## HfFe2Al in Fm-3m
DFT-LDA results
remark: doubtful: the smearing may have much effect on the result
spin polarization ratio near the Fermi energy: -45.77 %
largest local magnetic moment (spin contribution): 0.366 μB

## PdCuAuIn in Pmmm, external pressure of 4.5 GPa
r2SCAN meta-GGA results
average volume per atom: 15.6 Å³/atom

## La2In2Ge in Cmcm, on the lattice of La2Al2Ge
r2SCAN meta-GGA results
avg. NN distance rNN: 2.850 Å
average distance from the In site to its 3 nearest neighbors: 2.647 Å

## MgLaCo2Sb2 in P-3m1
r2SCAN meta-GGA results
near-Fermi-level density of states (DOS, window half-width ≈ 0.2 eV): 0.636 states/eV per atom